Simulation summary

Co1 Fe2 Ni4 Pt1 in No. 25, uniaxial strain ε = +3% along [010]; MACE-MPA-0 (machine-learned potential); energy relative to the unstrained cell: 6.491 meV/atom; uniaxial stress, positive in tension: 5.917 GPa
Mg6 O5 S1 in No. 10, uniaxial strain ε = -2.25% along [010]; HSE06@PBE; calculated band gap: 2.96 eV